Simulation summary

Within PBEsol+U, Sr$_2$CdO$_3$ [Immm, no. 71] is found to have a calculated E$_g$^dir of 0.956 eV. Within AM05, KLiPdCl$_6$ [P312, no. 149] (-0.8% isotropic strain within the (11$\bar{2}$0) plane) is found to have a calculated E$_g$^dir of 1.525 eV.